- 3C-carborundum, Mo_Si, 3C polytype, charge 0, spin 1, about Td symmetry, nucleus: Mo with 4 C at 2.03 Å, part of the defect and with the most spin: DD-PBE0 on HSE06 geometries (remark: not checked against measurements) quadrupole coupling eQVzz/h of ⁹⁵Mo 0.00 MHz